Calculated properties

DFT (r2SCAN) gives half-Heusler ZrRhSb a lattice constant a of 6.297 Å, a crystal density of 8.405 g cm⁻³ and an average distance from each atom to its closest neighbor of 2.727 Å. Measurements on ZrRhSb (F-43m) find a = 6.261 Å (MgAgAs type (half-Heusler)).

PET-OMat-S (machine-learned potential) gives tetragonal Al3 Cu1 Ir1 Ni1 (P4mm) a second-order elastic constant C44 of 106.5 GPa, a Hill-averaged Poisson ratio of 0.294, a speed of sound (longitudinal, polycrystalline) of 5.581 km/s, a transverse sound velocity vt of the polycrystalline aggregate of 3.014 km/s and a θD from elastic constants of 425.8 K.

PET-OMat-S (machine-learned potential) gives cubic Al1 Fe1 Ni1 Ta1 (F-43m) a bulk modulus B0 of 186 GPa.

DFT-PBEsol gives tetragonal ordered Ba0.8Ca0.2Se (I4/mmm) an atomic volume of 33.4 A^3/atom.

PET-OMAD-S (machine-learned potential) predicts that cubic SrF2 (Fm-3m) has a Tr(κL)/3 at 300 K of 7.441 W/(m·K) and an orientation-averaged phonon thermal conductivity at 300 K for isotopically pure material of 7.451 W/(m·K). Experimentally, it has a thermal conductivity of 0.1 W/(cm K).

DFT (r2SCAN) gives monoclinic Be1 Cd1 S4 Zn2 (Cm) a lowest optical-branch frequency at the BZ center (negative for an imaginary mode) of 58.77 cm⁻¹, a mean high-frequency relative permittivity of 5.361 and a static refractive index n(0) averaged over directions of 2.315.

DFT (r2SCAN) gives hexagonal Mg1 Si5 (P-6m2) a ρλ along the c-axis of 6.648 10⁻¹⁶ Ω m².

DFT-PBEsol gives orthorhombic H5 K1 Na2 Zn1 (Immm) a calculated bandgap energy of 0.68 eV.

DFT-PBEsol predicts that trigonal Cs2 La2 S1 Se3 (P3m1) has an orientationally averaged effective hole mass (harmonic average) of 0.868 m_0, a polycrystalline shear modulus in the Voigt-Reuss-Hill approximation of 19.05 GPa, an E_VRH of 48.49 GPa, a second-order elastic constant C11 of 61.74 GPa and a second-order elastic constant C12 of 24.03 GPa.

DFT (LDA) gives rhombohedral Hg1 Mg2 S2 Se1 (R3m) a calculated bandgap energy of 0.55 eV.

DFT (LDA) predicts that monoclinic Cd2 Cs1 Na2 O4 Rb1 (Cm) has an orientationally averaged effective hole mass (harmonic average) of 2.105 m_0 and an enthalpy of mixing ΔH_mix from the C2/m end members CsNaCdO2 and RbNaCdO2 of 2.574 meV atom⁻¹.

HISS+SOC predicts that tetragonal Ag2 Ba2 Cl2 Se1 Te1 (P4mm) has a me* of 0.29 m_0.

DFT-PBEsol gives tetragonal Cu2 Sn1 Ti1 (P4/mmm) a ρ0λ within the basal plane of 12.07 10⁻¹⁶ Ω m² and a ρλ along the c-axis of 8.595 10⁻¹⁶ Ω m².

DFT-PBEsol gives rhombohedral Al1 Zn3 (R-3m) (+3% equibiaxial strain in (0001)) (remark: without LO-TO splitting) a highest optical phonon frequency at Γ of 287 cm⁻¹.

hybrid DFT (HSE06) gives monoclinic Na3 S1 Se3 Ta1 (Cm) a bulk modulus B0 of 21 GPa.

rVV10 predicts that rhombohedral ordered Hf0.25Zr0.75Br2 (R3m) has a bulk modulus B0 of 37 GPa.

hybrid DFT (HSE06) gives GaAlN2 (P-4m2) an atomic volume of 10.9 A^3/atom.

DFT (r2SCAN) gives α-Sn (Fd-3m) ([110]–[001] shear strain: +2.25%) a D(E) averaged from about 0.2 eV below to about 0.2 eV above EF of 0.036 states/eV per atom, a strain energy per atom of 1.745 meV atom⁻¹ and a τ of 0.682 GPa.

DFT-PBEsol gives Ba2AlNbO6 (Fm-3m) (+3% uniaxial strain along [111]) a static relative permittivity of 30.4.

hybrid DFT (HSE06) predicts that tetragonal Cu1 Mg2 Pd1 (P4/mmm) has a calculated bandgap energy of 0.00 eV.

DFT-PBEsol gives orthorhombic Au1 Ga2 In1 La1 (Imm2) an atomic volume of 21.6 A^3/atom.

DFT-PBEsol predicts that tetragonal ordered Mg0.6Zn0.4Se (I-4m2) has an atomic volume of 24.6 A^3/atom.

SevenNet-l3i5 (machine-learned potential) gives tetragonal Au2 Ta3 (I4/mmm) a second-order elastic constant C44 of 50.27 GPa, a Hill-averaged Poisson ratio of 0.404, a speed of sound (longitudinal, polycrystalline) of 3.673 km/s, a transverse sound velocity vt of the polycrystalline aggregate of 1.476 km/s and a θD from elastic constants of 189.8 K.

DFT (LDA) predicts that orthorhombic Ag1 Au1 Ba1 Se2 (Cmme) (remark: doubtful: it includes the strain energy of another functional's geometry) has an E_f of -0.79 eV per atom.